## vacuum-separated Hf0.5Zr0.5O2 (001) slab containing 6 cation planes and constructed from the non-centrosymmetric orthorhombic structure (space group Pca2_1), polar axis c, Hf and Zr in alternate planes, 1×2 cell, with 2 × (OH⁻ added on the positive face and H⁺ added on the negative face), doped with 1 Ta for Hf and 1 N for O per 53 Å² cell, dopants in the middle layers
r²SCAN+rVV10 results
remark: not checked against measurements
shortest interatomic distance between Ta and N: 2.16 angstrom
mean change in the vectors of bonds distant from the dopant sites: 0.02 angstrom